Calculated properties

According to HSE06 hybrid DFT, Nb2WAlC2 in P3m1, No. 156 has a mean density of states in a window of roughly ±0.4 eV centred on EF of 0.344 states/eV per atom.